crystal  symmetry  functional  result
CoCuY$_{2}$  P2$_{1}$/m, no. 11  DFT-r2SCAN  elastic constant (C11) 77.9 GPa; elastic constant (C12) 57.3 GPa; elastic constant (C13) 43.6 GPa; elastic constant (C22) 97.2 GPa; elastic constant (C23) 58.7 GPa; elastic constant (C33) 95.0 GPa
Ca(AsF6)F  P-1  DFT-r2SCAN  elastic constant (C24) 2.1 GPa; elastic constant (C25) 1.2 GPa; elastic constant (C26) -20.4 GPa; elastic constant (C34) -7.7 GPa; elastic constant (C35) -8.0 GPa; elastic constant (C36) -2.7 GPa
Ca2Pt2Ge  C2/c  DFT-r2SCAN  elastic constant (C11) 167 GPa; elastic constant (C12) 64.9 GPa; elastic constant (C13) 66.6 GPa; elastic constant (C22) 113 GPa; elastic constant (C23) 57.4 GPa; elastic constant (C33) 127 GPa
Zr2TiCu  P4/mmm  DFT-r2SCAN  elastic constant (C11) 179 GPa; elastic constant (C12) 60.6 GPa; elastic constant (C13) 94.7 GPa; elastic constant (C33) 153 GPa; elastic constant (C44) 64.1 GPa; elastic constant (C66) 38.0 GPa
Ca$_{2}$O$_{4}$Ru  I4/mmm, no. 139  DFT-r2SCAN  elastic constant (C11) 348 GPa; elastic constant (C12) 53.8 GPa; elastic constant (C13) 92.5 GPa; elastic constant (C33) 279 GPa; elastic constant (C44) 68.2 GPa; elastic constant (C66) 40.4 GPa
Nb$_{6}$NiRh  Pm-3, no. 200  DFT-r2SCAN  elastic constant (C11) 377 GPa; elastic constant (C12) 116 GPa; elastic constant (C44) 65.7 GPa
CoNbV  Amm2, no. 38  DFT-r2SCAN  elastic constant (C44) 67.4 GPa; elastic constant (C55) 65.3 GPa; elastic constant (C66) 69.5 GPa
Ta2Te  C2/m  DFT-r2SCAN  elastic constant (C11) 199 GPa; elastic constant (C12) 70.8 GPa; elastic constant (C13) 67.8 GPa; elastic constant (C22) 183 GPa; elastic constant (C23) 78.3 GPa; elastic constant (C33) 223 GPa
Au$_{2}$Cs$_{2}$Se$_{3}$  C2/c, no. 15  r2SCAN+rVV10  elastic constant (C46) 1.7 GPa
C$_{2}$H$_{6}$BiN$_{9}$OS  P-1, no. 2  r2SCAN+rVV10  elastic constant (C45) -1.4 GPa; elastic constant (C46) -0.6 GPa; elastic constant (C56) 0.5 GPa
C$_{3}$Nb$_{2}$Ta  C2/m, no. 12  DFT-r2SCAN  elastic constant (C11) 600 GPa; elastic constant (C12) 165 GPa; elastic constant (C13) 198 GPa; elastic constant (C22) 604 GPa; elastic constant (C23) 195 GPa; elastic constant (C33) 568 GPa
Eu$_{2}$I$_{5}$K  P2$_{1}$/c, no. 14  r2SCAN+rVV10  elastic constant (C44) 12.5 GPa; elastic constant (C55) 11.1 GPa; elastic constant (C66) 14.2 GPa; elastic constant (C15) -0.7 GPa; elastic constant (C25) 0.1 GPa; elastic constant (C35) 0.0 GPa
AlAu$_{2}$BaZn  I-4m2, no. 119  DFT-r2SCAN  elastic constant (C11) 84.1 GPa; elastic constant (C12) 52.4 GPa; elastic constant (C13) 50.1 GPa; elastic constant (C33) 64.6 GPa; elastic constant (C44) 28.4 GPa; elastic constant (C66) 5.4 GPa
C$_{14}$H$_{16}$N$_{2}$S  P-1, no. 2  r2SCAN+rVV10  elastic constant (C24) 3.9 GPa; elastic constant (C25) 1.3 GPa; elastic constant (C26) -0.7 GPa; elastic constant (C34) 0.0 GPa; elastic constant (C35) 3.1 GPa; elastic constant (C36) -1.4 GPa
MoO$_{2}$  R3m, no. 160  r2SCAN+U+rVV10  elastic constant (C11) 508 GPa; elastic constant (C12) 193 GPa; elastic constant (C13) 13.5 GPa; elastic constant (C33) 60.6 GPa; elastic constant (C44) 15.8 GPa; elastic constant (C14) 4.5 GPa
Ba$_{2}$GeSn$_{4}$Zn$_{3}$  P-4m2, no. 115  DFT-r2SCAN  elastic constant (C11) 69.1 GPa; elastic constant (C12) 47.8 GPa; elastic constant (C13) 32.7 GPa; elastic constant (C33) 83.2 GPa; elastic constant (C44) 35.0 GPa; elastic constant (C66) 23.3 GPa